Computed values

compound & space group & case & method & result \\
\hline
InS & P63/mmc & gap: HSE06, wavelength: 589, thickness: 500 & an independent-particle absorption spectrum with spin-orbit coupling (r2SCAN, with HSE06's shift) & computed optical absorption edge minus bandgap (with SOC) 0.09 eV; real part of the complex refractive index at 589 nm including spin-orbit effects 2.76; birefringence at 589 nm with SOC 0.235 \\
BiAuO$_{2}$ & P2$_{1}$/m, No. 11 & gap: HSE06, wavelength: 633, thickness: 500 & an independent-particle absorption spectrum with spin-orbit coupling (r2SCAN, with HSE06's shift) & computed optical absorption edge minus bandgap (with SOC) 0.64 eV; real part of the complex refractive index at 633 nm including spin-orbit effects 2.90; birefringence at 633 nm with SOC 0.432 \\
zavaritskite (bismuthyl fluoride) & P4/nmm, No. 129 & gap: HSE06, wavelength: 589, thickness: 500 & an independent-particle absorption spectrum with spin-orbit coupling (r2SCAN, with HSE06's shift) & computed optical absorption edge minus bandgap (with SOC) 0.53 eV; real part of the complex refractive index at 589 nm including spin-orbit effects 2.24; birefringence at 589 nm with SOC 0.135 \\